Calculated properties

Task: estimate the PBEsol result for the scandium selenide Sc2Se3 [R-3].
Answer: enthalpy of formation -1.70 eV per atom

Task: estimate the PET-OMat-S (machine-learned potential) result for the calcium nickel cobalt carbide CaNiCoC2 [I-4m2].
Answer: enthalpy of formation 0.05 eV per atom